Calculated properties

Formula; Space group; System; Functional; Remark; Calculated band gap [eV]; lab value
indium phosphide InP; #136; (100) surface, 17.9 Å film; HSE12s; -; 1.78; InP (phase not stated): band gap 1.35 eV (p-type layer)
hafnium tin carbide Hf6SnC; #148; (11-20) surface, 12.7 Å film; MS0; -; 0.00; -
titanium niobium germanide TiNb4Ge3; #140; -; HSE06; -; 0.00; -
Fe6PtPdNi2 intermetallic; #99; -; HSEsol; -; 0.00; -
Ta2Ni3 intermetallic; #129; (100) surface, 6.3 Å film; r²SCAN; -; 0.00; -
TiCl2; C2/m; -; HSEsol; -; 0.84; -
indium gallium telluride InGaTe3; #14; (001) surface, 5.5 Å film; HSE06; -; 2.16; -
Mg2Pb3S4Se; #166; -; HSE06; -; 0.88; -
lanthanum cobalt manganese oxide La2CoMnO6; #14; (010) surface, 10.8 Å film; HSE06; -; 2.24; -
palladium selenide Pd2Se3; #60; -; PBEsol; -; 0.00; -
Ga2TeS; #164; -; HSE06+D3; -; 1.53; -
WMo intermetallic; -; film with its surfaces parallel to the (100) planes, about 8 Å thick; HSE06; -; 0.00; -
Ge4Bi3SbS4Te6; #8; -; HSE06; -; 0.78; -
Cd4HgSeTe4; I-4; -; r²SCANh; -; 1.23; -
Sr4Al5Ga intermetallic; #38; -; PBEsol; -; 0.00; -
ZrIrCoZn intermetallic; #216; (110) surface, 4.3 Å film; MS-PBEl; -; 0.00; -
Sn4SbP2; #166; (11-20) surface, 10.2 Å film; HSE06; -; 0.00; -
Mg4In5Ga; P-1; (001) surface, 13.5 Å film; HSE06; -; 0.00; -
Sc4Ru3Ga intermetallic; #166; (10-10) surface, 3.9 Å film; r²SCAN; -; 0.00; -
cadmium zinc telluride Cd2ZnTe3; #9; (010) surface, 6.7 Å film; HSE06; -; 2.36; -
RbKMg2BiSb; #44; -; r²SCAN; -; 1.29; -
Cu4CoSi2S7; #5; -; PBEsol; not the ground state; 0.00; -
GaAl2PSb2; #8; (010) surface, 6.3 Å film; LDA; -; 0.20; -
magnesium tantalum nitride MgTaN2; #141; (101) surface, 3.8 Å film; HSEsol+SOC; -; 0.83; -